DFT results

r2SCAN+rVV10 run on polar orthorhombic Hf0.5Zr0.5O2 (space group 29) with cation-site Sr at 6.25% and compensating O vacancies on 3.12% of the O sublattice, (001) film, 0% epitaxial strain, one Hf15Zr15Sr2O62 SQS supercell finished: effective coordination number of O = 3.3, average bond length l_av of O = 2.134 angstrom
ωB97M-V/SMD//B3LYP-D4 with no outer waters run on aqueous [TiF2(OH)2(H2O)2], distorted octahedral, singlet finished: E_HOMO = -11.483 eV, E(LUMO) (may correspond to a diffuse state) = 0.279 eV, continuum solvation free energy ΔG_solv = -127.9 kJ/mol, dipole moment = 10.34 D